First-principles data

1. amorphous InGaZnO4 with 6.9 OH per nm², reaction O-H* + Ta(NMe2)5 → O-Ta(NMe2)4* + HNMe2 (first ligand exchange), 1.16 nm² cell: rev-vdW-DF2//r²SCAN+rVV10 (remark: r2SCAN+rVV10 missed its lab check on barriers; a barrierless path may exist; one patch of a glass that a learned potential made; other bonds change too; the saddle may be that of another motion) overall energy barrier including desorption (largest rise from any state to a later one) 0.44 eV
2. α-cristobalite SiO2(101) with 4.9 single silanols per nm², etch step (*NH)2(*O)SiF + HF(g) + NH3(g) → (*NH)2SiF2 + *OH + NH3(g) (HF breaking the Si-O back bond, with NH3 as the proton's relay; NH in place of two of the site's O neighbours), 1.63 nm² cell: HSE06-D3(BJ)//r²SCAN+rVV10 with a ωB97M-V cluster correction (remark: r2SCAN+rVV10 missed its lab check on barriers; a better way to the gas may need less; a higher saddle may lie on the way; a proton is already shared or passed in the adsorbed state; the products lie above the transition state; the saddle covers only a later part of the step) overall energy barrier (largest increase from any state to a subsequent one, including desorption) 1.74 eV
3. α-AlF₃(011̄2) carrying one AlF₃ adspecies, ligand transfer F* + SiI(CH3)3 → I* + SiF(CH3)3, which hands I to the added Al atom (originally bonded to 5 F), surface unit cell of 1.92 nm²: r²SCAN+rVV10 (remark: this method missed its lab check on barriers; a higher saddle may lie on the way; a lower path may exist; the barrier may be largely the molecule's release from another site; the product has a lower form) overall barrier including desorption (largest rise from any state to a later one) 1.89 eV
4. N diffusion into the Si/Ti-terminated Ti₅Si₃(0001) surface, most weakly bound atom of a 4.2 atoms/nm² N adlayer (2 per cell), the rest remaining adsorbed, from its most stable subsurface site within 2.15 Å of the surface to its most stable site at a depth of 2.15–4.3 Å: rev-vdW-DF2 (remark: not checked against measurements) ZPE-uncorrected overall barrier 2.71 eV, zero-point vibrational energy (ZPVE) correction to the barrier height -0.02 eV, preexponential factor A at 300 °C 7.4e+12 s⁻¹
5. phosphorus outdiffusion at silicon-terminated tetragonal MoSi₂(112), from the preferred subsurface site in the top 2.15 Å to the preferred adsorption site, at 1.2 P atoms per nm²: BEEF-vdW on rescaled rev-vdW-DF2 geometries (remark: not checked against measurements; a host atom moved far off its site; metastable, as a structure with a displaced host atom lies over 1 eV lower; the saddle leads to a state with a displaced host atom) ZPE-uncorrected overall barrier 0.08 eV
6. LaF3(0001), ligand transfer F* + AlCl(CH3)2 → CH3* + AlFCl(CH3), which hands CH3 to a top La atom (originally bonded to 9 F; already with 2 CH3 in place of as many F), 1.33 nm² cell: HSE06-D3(BJ)//r²SCAN+rVV10 (remark: r2SCAN+rVV10 missed its lab check on barriers; a higher saddle may lie on the way; the ligand ends on another atom) overall barrier including desorption (largest rise from any state to a later one) 2.94 eV
7. fluorinated monoclinic ZrO2(-111), with 18.0 F per nm², ligand transfer F* + AlCl2(CH3) → Cl* + AlFCl(CH3), which hands Cl to a top Zr atom (originally bonded to 5 F and 3 O), 1.33 nm² cell: ωB97M-V//r²SCAN+rVV10 (remark: r2SCAN+rVV10 missed its lab check on barriers; a higher saddle may lie on the way; a more strongly bound state lies off this path; the barrier may be largely the molecule's release from another site; the starting site has a lower form; the surface is metastable, as it has a lower form) overall barrier including desorption (largest rise from any state to a later one) 1.62 eV
8. Cl-passivated Ge(001)-(2×1), reaction SiH3(g) + Cl* → SiH3Cl(g) (abstraction by a radical) at a surface Sn atom next to Ge, surface cell area 2.56 nm²: HSE06-D3(BJ)//r²SCAN+rVV10 (remark: r2SCAN+rVV10 missed its lab check on barriers; no saddle was found) overall energy barrier including desorption (largest rise from any state to a later one) 0.37 eV
9. F diffusion into the Mo(100) surface, F areal density 1.3 nm⁻², initial state: most stable surface site, final state: most stable subsurface site no deeper than 2.15 Å: rev-vdW-DF2 (remark: not checked against measurements) ZPE-uncorrected overall barrier 5.56 eV, zero-point vibrational energy (ZPVE) correction to the barrier height 0.02 eV, preexponential factor A at 300 °C 1.4e+12 s⁻¹
10. α-Al₂O₃(0001) slab with a fluorinated surface holding 10.2 F per nm², ligand transfer F* + SiCl3(CH3) → Cl* + SiFCl2(CH3), which hands Cl to a top Al atom (originally bonded to 2 O and 2 F), surface unit cell of 1.37 nm²: RPBE//r²SCAN+rVV10 (remark: r2SCAN+rVV10 missed its lab check on barriers; a more strongly bound state lies off this path; the barrier may be largely the molecule's release from another site; the starting site has a lower form) overall barrier including desorption (largest rise from any state to a later one) 1.00 eV
11. surface-fluorinated wurtzite ZnO(101̄0), θ(F) = 11.9 nm⁻², ligand transfer F* + BCl3 → Cl* + BFCl2, which hands Cl to a top Zn atom (originally bonded to 4 F and 1 O; already with 1 Cl in place of as many F), surface unit cell of 1.34 nm²: ωB97M-V//r²SCAN+rVV10 (remark: r2SCAN+rVV10 missed its lab check on barriers; a barrierless path may exist; a more strongly bound state lies off this path; the saddle covers only part of the step; the surface is metastable, as it has a lower form) overall barrier including desorption (largest rise from any state to a later one) 0.46 eV
12. amorphous Ta2O5 with 4.7 OH per nm², reaction O-H* + O-Hf(NMe2)3* → (O)2Hf(NMe2)2* + HNMe2 (later ligand exchange; following O-H* + Hf(NMe2)4 → O-Hf(NMe2)3* + HNMe2; the grafted Hf is bonded to one O and one OH of the surface), 1.27 nm² cell: HSE06-D3(BJ)//r²SCAN+rVV10 (remark: r2SCAN+rVV10 missed its lab check on barriers; one patch of a glass that a learned potential made; the path ends above the lowest product, and the step's own rise may be far lower; the starting surface has a lower form) overall energy barrier including desorption (largest rise from any state to a later one) 1.83 eV
13. amorphous HfO₂ with 6.7 F/nm², ligand transfer F* + AlCl(CH3)2 → CH3* + AlFCl(CH3), which hands CH3 to a top Hf atom (originally bonded to 5 F and 1 O), surface unit cell of 1.19 nm²: r²SCAN+rVV10 (remark: this method missed its lab check on barriers; a more strongly bound state lies off this path; one patch of a glass that a learned potential made; the barrier may be largely the molecule's release from another site; the surface is metastable, as it has a lower form) overall barrier including desorption (largest rise from any state to a later one) 2.31 eV
14. hydroxylated β-Ga₂O₃(010) with 5.8 terminal and 5.8 bridging OH/nm², reaction O-In(NMe2)2* + H2O → O-In(NMe2)(OH)* + HNMe2 (co-reactant's ligand exchange; following O-H* + In(NMe2)3 → O-In(NMe2)2* + HNMe2; the grafted In is bonded to one O and two OH of the surface), surface cell area 1.37 nm²: r²SCAN+rVV10 (remark: this method missed its lab check on barriers; a barrierless path may exist; a higher saddle may lie on the way; other bonds change too; the path ends above the lowest product, and the step's own rise may be far lower; the saddle covers only a later part of the step) overall energy barrier including desorption (largest rise from any state to a later one) 1.29 eV
15. outdiffusion of atomic oxygen at the nickel/silicon-terminated NiSi(010) surface, cell axes with b < a < c, 1.7 O/nm², from the most stable site within the top 2.15 Å out to the most stable site on the surface: RPBE on rescaled rev-vdW-DF2 geometries (remark: not checked against measurements; a whole plane shifted sideways, so it may depend on the slab's size; a lower route may have been missed) ZPE-uncorrected overall barrier 0.57 eV
16. δ-phase ZnCl₂(100), ligand transfer Cl* + Sn(acac)2 → acac* + SnCl(acac), which hands acac to a top Zn atom (originally bonded to 4 Cl), surface unit cell of 1.82 nm²: RPBE//r²SCAN+rVV10 (remark: r2SCAN+rVV10 missed its lab check on barriers; a lower path may exist; includes a rearrangement after desorption; no saddle was found) overall barrier including desorption (largest rise from any state to a later one) 1.95 eV
17. H diffusion into the Pd(111) surface, most weakly bound atom of a 10.1 atoms/nm² H adlayer (6 per cell), the rest remaining adsorbed, from its most stable subsurface site within 2.15 Å of the surface to its most stable site at a depth of 2.15–4.3 Å: r²SCAN+rVV10 on rescaled rev-vdW-DF2 geometries (remark: not checked against measurements) ZPE-uncorrected overall barrier 0.21 eV
18. InF₃(011̄2) surface, ligand transfer F* + SiCl3(CH3) → Cl* + SiFCl2(CH3), which hands Cl to a top In atom (originally bonded to 6 F), surface unit cell of 1.17 nm²: ωB97M-V//r²SCAN+rVV10 (remark: r2SCAN+rVV10 missed its lab check on barriers; a more strongly bound state lies off this path) overall barrier including desorption (largest rise from any state to a later one) 0.34 eV
19. hydroxylated anatase TiO₂(001) with 4.7 μ1-OH per nm², etch step *Ti + *OH + HCl(g) → *Ti-Cl + H2O(g) (HCl turning OH into H2O), surface unit cell of 1.28 nm²: HSE06-D3(BJ)//r²SCAN+rVV10 (remark: not checked against measurements; a better way to the gas may need less) overall barrier including desorption (largest rise from any state to a later one) 1.89 eV
20. CuCl(110) surface, ligand transfer Cl* + Hacnac → acnac* + HCl (acnac = 4-iminopent-2-en-2-olate), which hands acnac to a top Cu atom (originally bonded to 3 Cl), surface unit cell of 1.60 nm²: HSE06-D3(BJ)//r²SCAN+rVV10 (remark: r2SCAN+rVV10 missed its lab check on barriers; a higher saddle may lie on the way; no saddle was found; other bonds change too; the product has a lower form; the whole slab distorted, so it may not be the real surface) overall barrier including desorption (largest rise from any state to a later one) 2.71 eV
21. β-ZrF₄ (100) facet, ligand transfer F* + Al(C2H5)3 → C2H5* + AlF(C2H5)2, which hands C2H5 to a top Zr atom (originally bonded to 6 F), surface unit cell of 1.54 nm²: HSE06-D3(BJ)//r²SCAN+rVV10 (remark: r2SCAN+rVV10 missed its lab check on barriers; a higher saddle may lie on the way; a lower path may exist; the product has a lower form) overall barrier including desorption (largest rise from any state to a later one) 2.35 eV
22. HfF₄(100) surface, ligand transfer F* + HCOOH → HCOO* + HF, which hands HCOO to a top Hf atom (originally bonded to 6 F), surface unit cell of 1.52 nm²: RPBE//r²SCAN+rVV10 (remark: r2SCAN+rVV10 missed its lab check on barriers; the product has a lower form) overall barrier including desorption (largest rise from any state to a later one) 1.37 eV
23. inward diffusion of F at the Si/Ti-terminated TiSi(210) surface, axes b < c < a, 1.0 F atoms/nm², from its most stable site on the surface to that up to 2.15 Å deep: rev-vdW-DF2 (remark: not checked against measurements) ZPE-uncorrected overall barrier 3.11 eV, zero-point vibrational energy (ZPVE) correction to the barrier height 0 eV, preexponential factor A at 300 °C 1.2e+12 s⁻¹
24. outward transport of fluorine atoms at the IrSi (011) facet terminated by silicon, b < a < c, 1.3×10¹⁴ F atoms/cm², outward from the best site 2.15 to 4.3 Å down to the best site in the top 2.15 Å: BEEF-vdW on rescaled rev-vdW-DF2 geometries (remark: not checked against measurements; a whole plane shifted sideways, so it may depend on the slab's size) ZPE-uncorrected overall barrier 0.45 eV